BiRbSeTe [R3m, no. 160] was studied in HSE06, where its calculated E_g^dir equals 1.901 eV. Within LDA, calcium magnesium selenide (Ca2MgSe3) [P-3m1, no. 164] is found to have a conduction-band effective mass of 0.39 m_0. Within optB86b-vdW, manganese osmium silicide (Mn2OsSi) [Pmmm, no. 47] (remark: doubtful: it includes the strain energy of another functional's geometry) is found to have a ΔE_f of -0.21 eV atom⁻¹. Within MACE-MPA-0 (machine-learned potential), Nb4Ni [C2/m] is found to have a ΔE_f of 0.02 eV atom⁻¹.